Compound & Symmetry & System & Method & Remark & Result \\
\hline
hexagonal GaN & - & hydrogen–nitrogen defect pair (H_i–N_i), charge +1, C1 symmetry, local vibrational mode: the 3rd highest of 7, mainly a stretch of N-N & r²SCAN & - & share of the mode's kinetic energy (on the defect's N) 0.51; share of the mode's kinetic energy (on an N 1.34 Å from the defect's N) 0.48; angle of the motion from the c axis (for the defect's N) 58 degrees \\
HfZrO4 & Pc, #7 & titanium–hydrogen defect pair (Ti_Hf–H_i), polar orthorhombic phase, Hf and Zr in alternate (001) planes, charge +1, C1 symmetry, local vibrational mode: the 2nd highest of 2, a bend or wag of H across its bond to O & r²SCAN & - & share of the mode's kinetic energy (on the defect's H) 0.91; share of the mode's kinetic energy (on an O 0.97 Å from the defect's H) 0.04 \\
diamond cubic Si & Fd-3m, #227 & vacancy–hydrogen defect pair (V_Si–H_i), charge 0, Cs symmetry, local vibrational mode: the 3rd highest of 3, a bend or wag of H across its bond to Si & r²SCAN & - & share of the mode's kinetic energy (on the defect's H) 0.77; share of the mode's kinetic energy (on a Si 1.49 Å from the defect's H) 0.10; angle of the motion from a ⟨111⟩ direction (for the defect's H) 23 degrees \\
beta-Ga2O3 & C2/m, #12 & carbon–magnesium defect pair (C_O–Mg_Ga), charge +2, at a 6-fold site of Ga and a 3-fold site of O, C1 symmetry, local vibrational mode: the 2nd highest of 2, mainly a stretch of O-C & r²SCAN & - & share of the mode's kinetic energy (on the defect's C) 0.66; share of the mode's kinetic energy (on an O 1.41 Å from the defect's C) 0.25; share of the mode's kinetic energy (on an O 1.38 Å from the defect's C) 0.05 \\
α-quartz SiO2 & P3221 & C on O's site next to Zr on Si's site, charge +2, C1 symmetry, local vibrational mode: the only one, mainly a stretch of O-C & r²SCAN & - & share of the mode's kinetic energy (on the defect's C) 0.62; share of the mode's kinetic energy (on an O 1.27 Å from the defect's C) 0.37; angle of the motion from the c axis (for the defect's C) 41 degrees \\
wurtzite AlN & P63mc & vacancy of N next to interstitial H, charge 0, Cs symmetry, local vibrational mode: the 2nd highest of 3, a bend or wag of H across its bonds to Al and Al & r²SCAN & - & share of the mode's kinetic energy (on the defect's H) 0.86; angle of the motion from the c axis (for the defect's H) 79 degrees \\
β-Si3N4 & P63/m, #176 & magnesium–vacancy defect pair (Mg_Si–V_N), charge +1, Cs symmetry, local vibrational mode: the highest of 2, mostly of atoms other than the defect's Mg & r²SCAN & - & share of the mode's kinetic energy (on an N 1.91 Å from the defect's Mg, the higher in share of 2 such) 0.38; share of the mode's kinetic energy (on an N 1.91 Å from the defect's Mg, the lower in share of 2 such) 0.34 \\
wurtzite ZnO & - & vacancy–hydrogen defect pair (V_Zn–H_i), charge -1, Cs symmetry, local vibrational mode: the 3rd highest of 5 found about its light atoms, a bend or wag of H across its bond to O & r²SCAN & further local modes may be missing & share of the mode's kinetic energy (on the defect's H) 0.91; share of the mode's kinetic energy (on an O 0.98 Å from the defect's H) 0.07; angle of the motion from the c axis (for the defect's H) 84 degrees \\